When ThCs₂F₆ (Immm, #71) (absolute temperature 300 K) is calculated with r2SCAN, the lattice thermal conductivity is 1.5 W/(m K), the isotopically pure lattice thermal conductivity is 1.5 W/(m K), the lattice thermal conductivity in 100 nm grains is 1.3 W/(m K), the lattice thermal diffusivity is 0.88 mm²/s, the isochoric heat capacity is 1.74 MJ/(m³ K) and the heat capacity weighted anharmonic linewidth percent of frequency is 6.7. We ran r2SCAN on IrBi₂O₆ (Pc, #7) (absolute temperature 300 K) and found that its lattice thermal conductivity (a) is 1.0 W/(m K), its lattice thermal conductivity (b) is 2.3 W/(m K) and its lattice thermal conductivity (c) is 2.7 W/(m K). When ZrSc₂MnS₆ (R3, #146) (absolute temperature 600 K) is calculated with r2SCAN, the lattice thermal conductivity is 1.5 W/(m K), the isotopically pure lattice thermal conductivity is 1.5 W/(m K), the lattice thermal conductivity in 100 nm grains is 1.3 W/(m K), the lattice thermal diffusivity is 0.80 mm²/s, the isochoric heat capacity is 1.93 MJ/(m³ K) and the heat capacity weighted anharmonic linewidth percent of frequency is 6.3. We ran r2SCAN+rVV10 on CuGeO₃ (C2/m, #12) (absolute temperature 300 K) and found that its lattice thermal conductivity is 13 W/(m K), its isotopically pure lattice thermal conductivity is 13 W/(m K), its lattice thermal conductivity in 100 nm grains is 8.5 W/(m K), its lattice thermal diffusivity is 4.7 mm²/s, its isochoric heat capacity is 2.71 MJ/(m³ K) and its heat capacity weighted anharmonic linewidth percent of frequency is 1.3. When double perovskite NbGaCa₂O₆ (absolute temperature 300 K) is calculated with r2SCAN, the lattice thermal conductivity (a) is 5.7 W/(m K), the lattice thermal conductivity (b) is 5.3 W/(m K) and the lattice thermal conductivity (c) is 5.9 W/(m K). We ran r2SCAN on Pt₃Ba₂O₈ (R3̄m, #166) (absolute temperature 300 K) and found that its lattice thermal conductivity is 12 W/(m K), its isotopically pure lattice thermal conductivity is 12 W/(m K), its lattice thermal conductivity in 100 nm grains is 7.2 W/(m K), its lattice thermal diffusivity is 5.9 mm²/s, its isochoric heat capacity is 2.05 MJ/(m³ K) and its heat capacity weighted anharmonic linewidth percent of frequency is 0.96. In the lab, MnO2 (phase not stated) shows a thermal conductivity of 7.234 W/(m K) (298 K). We ran r2SCAN+U on ramsdellite MnO₂ (Pnma, #62) (absolute temperature 300 K) and found that its lattice thermal conductivity is 66 W/(m K), its isotopically pure lattice thermal conductivity is 66 W/(m K), its lattice thermal conductivity in 100 nm grains is 32 W/(m K), its lattice thermal diffusivity is 23 mm²/s, its isochoric heat capacity is 2.84 MJ/(m³ K) and its heat capacity weighted anharmonic linewidth percent of frequency is 0.42. When KNiP3O9 (R3) (at 300 K) is calculated with r2SCAN+U, the lattice thermal conductivity is 3.2 W/(m K), the isotopically pure lattice thermal conductivity is 3.2 W/(m K), the lattice thermal conductivity in 100 nm grains is 2.5 W/(m K), the lattice thermal diffusivity is 1.7 mm²/s, the isochoric heat capacity is 1.83 MJ/(m³ K) and the heat capacity weighted anharmonic linewidth percent of frequency is 1.8.